First-principles data

Ag2HgS2Se2Si (No. 5) / DFT-PBEsol (remark: doubtful: the gap is so narrow that the bands may be inverted) / CBM effective mass: 0.10 m₀
LiSeTeY (No. 156) / MVS / CBM effective mass: 0.91 m₀
AsF5KORb (No. 44) / MS-PBEl / CBM effective mass: 0.99 m₀
In3N7Sc4 (No. 71) / DFT-PBEsol / CBM effective mass: 0.46 m₀
O3ZnZr (No. 148) / DFT-PBEsol / CBM effective mass: 2.02 m₀
ScSn3C3N (Pm) / TASK / CBM effective mass: 0.21 m₀
InAlSe2 (Cc) / DFT-r2SCAN (remark: doubtful) / CBM effective mass: 0.31 m₀
K4ZnSb2 (R-3m) / DFT-r2SCAN / CBM effective mass: 0.25 m₀
CaCd2S4Zn (No. 160) / SCAN+rVV10 (remark: doubtful: the cell isn't fully relaxed) / CBM effective mass: 0.19 m₀
SbSe3Si (No. 148) / optPBE-vdW / CBM effective mass: 0.15 m₀
Sn2PbGe3Te6 (P1) / WC (remark: doubtful) / CBM effective mass: 0.14 m₀
N2SiZn (No. 160) / r2SCAN+D3(BJ) / CBM effective mass: 0.26 m₀
AuI2Rb3 (No. 139) / DFT-PBEsol / CBM effective mass: 0.58 m₀
GaO2SeY (No. 99) / DFT-PBEsol / CBM effective mass: 0.20 m₀
CsScSe2 (No. 166) / DFT-PBEsol / CBM effective mass: 0.50 m₀
GaH4Na (No. 216) / r2SCAN+D4 (remark: doubtful) / CBM effective mass: 0.48 m₀
K3Sc3Se5Te (No. 8) / DFT-HSE06 (remark: doubtful) / CBM effective mass: 0.63 m₀
BiGaO3 (No. 8) / DFT-PBEsol / CBM effective mass: 0.36 m₀
CaPb4S5 (No. 71) / r2SCAN+rVV10 / CBM effective mass: 0.28 m₀
PdRb2SSe (No. 44) / TASK / CBM effective mass: 0.90 m₀
AlAuS2 (No. 122) / mBEEF / CBM effective mass: 0.21 m₀
Ca3Pb2Se6Sn (No. 12) / DFT-r2SCAN / CBM effective mass: 0.13 m₀
BMg3N3 (No. 123) / TASK / CBM effective mass: 0.36 m₀
GaInS2Te (No. 9) / r2SCAN+D3(BJ) / CBM effective mass: 0.27 m₀